{"compound": "Li2PbGeSe2S2", "space_group": "Fmm2", "method": "PBEsol", "remark": "doubtful", "average electron effective mass [mₑ]": 0.33}
{"compound": "LuY4", "space_group": "I4/m", "system": "lattice parameters set to LaY4 values", "method": "rVV10", "electronic density of states near the Fermi level (within about 0.2 eV) [states/eV per atom]": 1.789}
{"compound": "MgCdV2O7", "space_group": "C2", "method": "r2SCAN", "polycrystalline shear modulus in the Voigt-Reuss-Hill approximation [GPa]": 30.92, "Young's modulus E in the Hill approximation [GPa]": 84.02, "ω_max(Γ) of the simulation cell [cm^-1]": 934.7, "enthalpy of mixing ΔH_mix from the C2/m end members Cd2V2O7 and Mg2V2O7 [meV atom⁻¹]": 0.932, "ν_VRH": 0.359, "polycrystalline longitudinal elastic wave velocity vl [km s⁻¹]": 5.884}
{"compound": "Sc2Pt4ZnCd", "space_group": "Cmmm", "method": "MACE-MPA-0 (machine-learned potential)", "heat of formation [eV per atom]": -0.92}
{"compound": "ReInAl2", "space_group": "I4/mmm", "method": "SevenNet-0 (machine-learned potential)", "heat of formation [eV per atom]": 0.07}
{"compound": "Mg2In3", "space_group": "R-3m", "method": "HSE06", "cell volume per atom [A^3/atom]": 24.1}
{"compound": "BaCa3BiTe2Br", "space_group": "Immm", "method": "PBEsol", "cell volume per atom [A^3/atom]": 34.0}
{"compound": "wurtz-stannite Cu2CdSiSe4", "system": "+3% [010] uniaxial strain, lateral dimensions fixed", "method": "r2SCAN", "theoretical electronic band gap [eV]": 0.69}
{"compound": "In2GaAsSb2", "space_group": "I-4m2", "method": "PBEsol", "theoretical electronic band gap [eV]": 0.00}
{"compound": "RhIn2", "space_group": "Cmc21", "system": "-3% uniaxial strain along [001]", "method": "PBEsol", "theoretical electronic band gap [eV]": 0.00}
{"compound": "InGa3P3Sb", "space_group": "R3m", "system": "+1% biaxial strain in the (0001) plane, other dimensions held", "method": "SevenNet-0 (machine-learned potential)", "minimum optical phonon frequency ω_min at the Γ point (imaginary modes negative) [cm^-1]": 36.69}
{"compound": "Mg3Cd3Se5Te", "space_group": "P3m1", "system": "under uniaxial strain of -2.4% in the [0001] direction", "method": "r2SCAN", "total energy per atom referenced to zero strain [meV atom⁻¹]": 2.807, "uniaxial tensile stress (negative in compression) [GPa]": -1.272}
{"compound": "SrYAl3Ga", "space_group": "R3m", "method": "LDA", "cell volume per atom [A^3/atom]": 20.3}
{"compound": "Hf2SiAs3", "space_group": "P-4m2", "method": "r2SCAN", "heat of formation [eV per atom]": -0.80}
{"compound": "Hf4CoP", "space_group": "I422", "method": "PET-OMat-S (machine-learned potential)", "cell volume per atom [A^3/atom]": 17.9}
{"compound": "Ba3SrO4", "space_group": "Cmmm", "method": "HSE06", "theoretical minimum direct energy gap [eV]": 3.395}